First-principles data

Formula & Case & Method & Remark & Bader charge of Ni (ground state) [e] & Bader charge of Ni (with the core hole, counting its charge) [e] \\
\hline
clean NiAl(110) slab & surface Ni atom (bonded to 6 Al and 4 Ni, and to S of the adsorbate; 0.1 Å above the adsorbate-free surface's top heavy atom) beside intact adsorbed MeSH, coverage = 1.08/nm2 & r²SCAN on r²SCAN+rVV10 geometries & - & -1.22 & -0.47 \\
bare NiSi(010), in the setting Pnma, whose b is the shortest axis & surface Ni atom (bonded to 6 Si, and to Zn of the adsorbate; 1.4 Å below the adsorbate-free surface's top heavy atom) beside reacted ZnEt2 (split into C2H5Zn (on Ni and Si) and C2H5 (on Si)), coverage 0.44 per nm² & r²SCAN on r²SCAN+rVV10 geometries & the thin slab distorts; the surface is metastable, as it has a lower form; other products may be lower & -0.48 & -0.09 \\